First-principles data

Within MS-PBEl, a neutral Sc vacancy (4-fold site) in Sc2InN (space group Cmcm) (32-atom cell) is found to have a density of states within about 0.4 eV of the Fermi level of 0.495 states/eV per atom.

A neutral Sc vacancy in rock-salt ScN (space group Fm-3m) (32-atom cell, Sc-rich) was studied in GGA-PBEsol, where its formation energy equals 9.6 eV.